Mo solute atom at the Σ3 (112) symmetric tilt grain boundary about [1-10] in fcc Rh, one solute atom per 0.71 nm² by DFT-r2SCAN (remark: not checked against measurements) → ΔE_seg,FS from substitutional bulk Rh, minimum-energy site on either fracture surface, negative if bound -0.20 eV